Q: What does r2SCAN give for CoNi3O6 (R3) (remark: doubtful: it includes the strain energy of another functional's geometry)?
A: The alloy formation enthalpy from the R-3c parent compounds Ni2O3 and Co2O3 is -5.727 meV atom⁻¹.